DFT results

Calculations on intermetallic Sc$_4$Ir$_2$Cu$_3$ (space group P$\bar{3}$m1) with r2SCAN meta-GGA yield an unscreened Drude plasma frequency ħω_p of 3.16 eV, a smallest principal value of unscreened ħω_p of 3.06 eV, a lowest plasmon energy of 12.89 eV, a plasmonic figure of merit −ε′/ε″ at 633 nm of 0.19, a percentage of solar radiation absorbed by an opaque slab of 43 % and a luminous transmittance T$_{lum}$ for a 10 nm thin film of 31 %.
With r2SCAN+rVV10, we obtain for intermetallic Ba$_4$Pt$_2$Bi$_5$ (space group P2/m) an unscreened Drude plasma frequency ħω_p of 2.70 eV, a smallest principal value of unscreened ħω_p of 2.02 eV, a lowest plasmon energy of 10.29 eV, a percentage of solar radiation absorbed by an opaque slab of 52 %, a luminous transmittance T$_{lum}$ for a 10 nm thin film of 38 % and a hyperbolic bandwidth of 0.00 eV.
With r2SCAN meta-GGA, we obtain for palladium indium germanide (Pd$_{12}$In$_3$Ge) (space group P4/mmm) an unscreened Drude plasma frequency ħω_p of 4.00 eV, a smallest principal value of unscreened ħω_p of 3.54 eV, a plasmonic figure of merit −ε′/ε″ at 633 nm of 0.36, a percentage of solar radiation absorbed by an opaque slab of 37 %, a luminous transmittance T$_{lum}$ for a 10 nm thin film of 18 % and a hyperbolic bandwidth of 0.00 eV.
Calculations on La4Ga2O (space group I4/mmm) with r2SCAN meta-GGA yield an unscreened Drude plasma frequency ħω_p of 2.32 eV, a smallest principal value of unscreened ħω_p of 2.14 eV, a lowest plasmon energy of 11.18 eV, a percentage of solar radiation absorbed by an opaque slab of 46 %, a luminous transmittance T$_{lum}$ for a 10 nm thin film of 29 % and a hyperbolic bandwidth of 0.00 eV.
Calculations on strontium palladium platinum nitride (Sr$_2$PdPtN) (space group P4/mmm) with r2SCAN meta-GGA yield an unscreened Drude plasma frequency ħω_p of 3.94 eV, a smallest principal value of unscreened ħω_p of 1.62 eV, a lowest plasmon energy of 10.95 eV, a percentage of solar radiation absorbed by an opaque slab of 48 %, a luminous transmittance T$_{lum}$ for a 10 nm thin film of 34 % and a hyperbolic bandwidth of 0.55 eV.
Calculations on intermetallic ZrTi$_2$Pt$_9$ (space group P4/mmm) with r2SCAN meta-GGA yield an unscreened Drude plasma frequency ħω_p of 2.05 eV, a smallest principal value of unscreened ħω_p of 1.80 eV, a percentage of solar radiation absorbed by an opaque slab of 41 %, a luminous transmittance T$_{lum}$ for a 10 nm thin film of 9 %, a hyperbolic bandwidth of 0.00 eV and a mean imaginary part of the interband dielectric function from 800 to 2500 nm of 27.
Calculations on platinum tin telluride (PtSnTe$_4$) (space group P2/m) with r2SCAN+rVV10 yield an unscreened Drude plasma frequency ħω_p of 2.39 eV, a smallest principal value of unscreened ħω_p of 2.13 eV, a lowest plasmon energy of 17.59 eV, a percentage of solar radiation absorbed by an opaque slab of 43 %, a luminous transmittance T$_{lum}$ for a 10 nm thin film of 18 % and a hyperbolic bandwidth of 0.00 eV.
With r2SCAN meta-GGA, we obtain for intermetallic Sc$_3$Mo$_4$ (space group I4/mmm) an unscreened Drude plasma frequency ħω_p of 4.05 eV, a smallest principal value of unscreened ħω_p of 2.35 eV, a lowest plasmon energy of 11.12 eV, a percentage of solar radiation absorbed by an opaque slab of 41 %, a luminous transmittance T$_{lum}$ for a 10 nm thin film of 17 % and a hyperbolic bandwidth of 0.00 eV.
Calculations on copper niobium telluride (CuNb$_2$Te$_4$) (space group Pm) with r2SCAN meta-GGA yield an unscreened Drude plasma frequency ħω_p of 2.14 eV, a smallest principal value of unscreened ħω_p of 1.25 eV, a lowest plasmon energy of 18.04 eV, a percentage of solar radiation absorbed by an opaque slab of 59 %, a luminous transmittance T$_{lum}$ for a 10 nm thin film of 38 % and a hyperbolic bandwidth of 0.00 eV.
With r2SCAN meta-GGA, we obtain for YFe2Co2 (space group I4/mmm) an unscreened Drude plasma frequency ħω_p of 4.25 eV, a smallest principal value of unscreened ħω_p of 4.14 eV, a lowest plasmon energy of 12.90 eV, a percentage of solar radiation absorbed by an opaque slab of 42 %, a luminous transmittance T$_{lum}$ for a 10 nm thin film of 20 % and a hyperbolic bandwidth of 0.00 eV.
With r2SCAN meta-GGA, we obtain for La2Mn3Cu9P7 (space group P-6) an unscreened Drude plasma frequency ħω_p of 1.09 eV, a smallest principal value of unscreened ħω_p of 0.74 eV, a lowest plasmon energy of 16.53 eV, a percentage of solar radiation absorbed by an opaque slab of 51 %, a luminous transmittance T$_{lum}$ for a 10 nm thin film of 20 % and a hyperbolic bandwidth of 0.00 eV.
With r2SCAN meta-GGA, we obtain for TiPt5Si (space group P4/mmm) an unscreened Drude plasma frequency ħω_p of 2.89 eV, a smallest principal value of unscreened ħω_p of 2.79 eV, a percentage of solar radiation absorbed by an opaque slab of 42 %, a luminous transmittance T$_{lum}$ for a 10 nm thin film of 11 % and a mean imaginary part of the interband dielectric function from 800 to 2500 nm of 23.
With r2SCAN meta-GGA, we obtain for intermetallic La$_2$Pd$_3$InGa$_4$ (space group P$\bar{4}$m2) an unscreened Drude plasma frequency ħω_p of 4.13 eV, a smallest principal value of unscreened ħω_p of 2.66 eV, a lowest plasmon energy of 12.77 eV, a plasmonic figure of merit −ε′/ε″ at 633 nm of 0.29, a percentage of solar radiation absorbed by an opaque slab of 39 % and a luminous transmittance T$_{lum}$ for a 10 nm thin film of 31 %.
Calculations on intermetallic Sr$_2$RhPtZn$_6$ (space group Fm$\bar{3}$m) with r2SCAN meta-GGA yield an unscreened Drude plasma frequency ħω_p of 4.02 eV, a lowest plasmon energy of 12.13 eV, a percentage of solar radiation absorbed by an opaque slab of 58 %, a luminous transmittance T$_{lum}$ for a 10 nm thin film of 42 % and a mean imaginary part of the interband dielectric function from 800 to 2500 nm of 5.7.
Calculations on intermetallic Hf$_2$TiNi$_3$ (space group Pmmn) with r2SCAN meta-GGA yield an unscreened Drude plasma frequency ħω_p of 3.57 eV, a smallest principal value of unscreened ħω_p of 2.15 eV, a lowest plasmon energy of 16.02 eV, a percentage of solar radiation absorbed by an opaque slab of 43 %, a luminous transmittance T$_{lum}$ for a 10 nm thin film of 24 % and a hyperbolic bandwidth of 0.00 eV.
Calculations on Ba2In3GaAl4 (space group P-4m2) with r2SCAN meta-GGA yield an unscreened Drude plasma frequency ħω_p of 3.61 eV, a smallest principal value of unscreened ħω_p of 2.03 eV, a lowest plasmon energy of 11.32 eV, a percentage of solar radiation absorbed by an opaque slab of 39 %, a luminous transmittance T$_{lum}$ for a 10 nm thin film of 15 % and a hyperbolic bandwidth of 0.00 eV.